Compound  Symmetry  Method  Bulk modulus [GPa]
Au1 Ni5  P4/mmm  DFT-PBEsol  213
Au1 Cu1 Ga4 La6  I4/mmm  PET-OMat-S (machine-learned potential)  53
Al2 Pt1 Ru1  P4/mmm  optPBE-vdW  197
Cu1 V3  Cmmm  DFT (LDA)  203
In4 Rh3  R$\bar{3}$m  MACE-MPA-0 (machine-learned potential)  107
Co2HfGe2  I4/mmm  DFT-PBEsol  183
Br4 Cd1 I2 In1 Tl1  C2  MACE-MPA-0 (machine-learned potential)  14
Au1 C2 S1 Ti4  P$\bar{6}$m2  MACE-MPA-0 (machine-learned potential)  139
Al2 S2 Te1  I4$_{1}$md  DFT-PBEsol  28
ZnSm2Y  P4mm  PET-OMat-S (machine-learned potential)  40
ordered YSi$_{1.5}$Ge$_{0.5}$  C222$_{1}$  PET-OMAD-S (machine-learned potential)  82
Cu5 Ta1  P$\bar{6}$2m  DFT-PBEsol  181
Ag1 In1 Ti1  P6$_{3}$/mmc  DFT-PBEsol  112
Br1 Cl2 Na1  P6$_{3}$/mmc  DFT-PBEsol  15
Ca2PbSe3  P-3m1  DFT-PBEsol  52
MgCdZn3Te5  Imm2  PET-MAD-S 1.6 (machine-learned potential)  42
C3 Hf1 Nb2  P$\bar{3}$m1  DFT-PBEsol  231
Cu4 Hf1 Sc1  P4/mmm  DFT-PBEsol  132
B3AlPSb3  R3m  MACE-MPA-0 (machine-learned potential)  96
Pb3 Si2  R$\bar{3}$m  DFT-PBEsol  41
Br6 K1 Na1 Sr2  R3  DFT-PBEsol  19
Bi1 Hf2 Ir2 Sb1  P$\bar{4}$m2  PET-OMAD-S (machine-learned potential)  154
As1 Ga1 O4  F$\bar{4}$3m  DFT-PBEsol  102
Cs2AuCl  Cmcm  PET-MAD-S 1.6 (machine-learned potential)  13
Au2 Cu3 In1  P$\bar{6}$m2  DFT-PBEsol  126
Os3 Ru1 Se8  R$\bar{3}$  DFT-PBEsol  176
Al2 Au2 Mg1 Ni1 Zr3  Amm2  DFT-PBEsol  133
Al2 Li2 Se1 Te3  C2  CAM-B3LYP  33
Ag2 Ga1 Sr1  R$\bar{3}$m  PET-OMAD-S (machine-learned potential)  44
Ca1 Cd2 Cs2 Te4  C2/m  PET-MAD-S 1.6 (machine-learned potential)  20
Li2 Lu1 S4 Y1  I$\bar{4}$m2  PET-MAD-S 1.6+D3(BJ) (machine-learned potential)  58
Ca1 Sr2 Te3  P$\bar{3}$m1  DFT-r2SCAN  37